| formula | symmetry | system | functional | remark | dissociation barrier of adsorbed H2O (RPBE) [eV] | RPBE energy of the H2O dissociation transition state relative to the gas-phase molecule and clean surface [eV] |
|---|---|---|---|---|---|---|
| Fe6AlB6 | Cmmm | (010) surface | RPBE | on (010), nearest to Al | 0.31 | -0.01 |